According to r²SCAN-D4//ωB97X-D3(BJ), the oxidative addition RhH(PF3)3(g) + SiH2Cl2(g) → RhH(SiH2Cl)Cl(PF3)3(g) (remark: the same calculation in ωB97M-V missed its lab check on activation energies) has an activation enthalpy at 298 K (from separated reactants, singlet path) of 14.5 kJ/mol.
At the ωB97M-V//ωB97X-D3(BJ) level, the oxidative addition Mo(CH2CHCHCH2)2(g) + Si2H6(g) → Mo(CH2CHCHCH2)2(SiH3)2(g) (remark: this method missed its lab check on activation energies) shows an activation enthalpy at 298 K (from separated reactants, triplet path) of 24.4 kJ/mol.
At the PBE0-D3(BJ)//ωB97X-D3(BJ) level, the gas-phase reaction TiBr4 + PH3 → Ti(PH2)Br3 + HBr (remark: the same calculation in ωB97M-V missed its lab check on activation energies) shows an activation enthalpy at 298 K (from separated reactants, singlet path) of 127.9 kJ/mol.
According to CCSD(T)//ωB97X-D3(BJ), the gas-phase addition RuO4 + GeH4 → RuO2(GeH3O)(OH) (remark: not checked against measurements; its basis overbinds saddles with such heavy atoms, so the barrier is probably too low) has an activation enthalpy at 298 K (from separated reactants, singlet path) of 25.2 kJ/mol.
At the CCSD(T)//ωB97X-D3(BJ) level, the gas-phase silylation InF3 + SiHCl3 → In(SiCl3)F2 + HF (remark: not checked against measurements; its basis overbinds saddles with such heavy atoms, so the barrier is probably too low) shows an activation enthalpy at 298 K (from separated reactants, singlet path) of 88.0 kJ/mol.
At the ωB97M-V//ωB97X-D3(BJ) level, the gas-phase abstraction reaction of SnCl2 with GeH3 to give SnCl and GeH3Cl (remark: this method missed its lab check on activation energies) shows an activation enthalpy at 298 K (from separated reactants, doublet path) of -6.6 kJ/mol.
According to PBE0-D3(BJ)//ωB97X-D3(BJ), the gas-phase silylation MoO2(acac)2 + SiHCl3 → MoO2(SiCl3)(acac) + Hacac (Hacac: acetylacetone (enol), acac: acetylacetonate) (remark: not checked against measurements; a far lower saddle may exist) has an activation enthalpy at 298 K (from separated reactants, singlet path) of 177.5 kJ/mol.
According to ωB97M-V//ωB97X-D3(BJ), the gas-phase reaction MoCp2 + C6H5OH → MoH(OC6H5)Cp2 (second reactant: a molecular model of a phenolic hydroxyl; surface modeled: an oxidised carbon mask, or a resist) (remark: not checked against measurements) has an activation enthalpy at 298 K (from separated reactants, singlet path) of 41.7 kJ/mol.
At the ωB97M-V//ωB97X-D3(BJ) level, gas-phase Ir(acac)(CO)2 + HBr → IrBr(CO)2 + Hacac (Hacac: acetylacetone (enol), acac: acetylacetonate) (remark: this method missed its lab check on activation energies; the saddle lies below the separated products) shows an activation enthalpy at 298 K (from separated reactants, singlet path) of 55.7 kJ/mol.
According to PBE0-D3(BJ)//ωB97X-D3(BJ), the gas-phase abstraction Rh(EtCp)(cod) + OH → Rh(cyclo[CH2CH2CHCHCH2CHCHCH])(EtCp) + H2O (cod: 1,5-cyclooctadiene) (remark: the same calculation in ωB97M-V missed its lab check on activation energies) has an activation enthalpy at 298 K (from separated reactants, doublet path) of -4.0 kJ/mol.
At the ωB97M-V//ωB97X-D3(BJ) level, the gas-phase insertion reaction of SiF2 with SiH(CH3)3 giving CH3Si(CH3)2SiHF2 (remark: this method missed its lab check on activation energies) shows an activation enthalpy at 298 K (from separated reactants, singlet path) of 100.8 kJ/mol.
At the PW6B95-D3(BJ)//ωB97X-D3(BJ) level, the protolytic cleavage of a ligand from AlH(CH3)2 by (CH3)2NNH2 yielding Al(CH3N(CH3)NH)(CH3)2 and H2 in the gas phase (remark: the same calculation in ωB97M-V missed its lab check on activation energies) shows an activation enthalpy at 298 K (from separated reactants, singlet path) of -4.5 kJ/mol.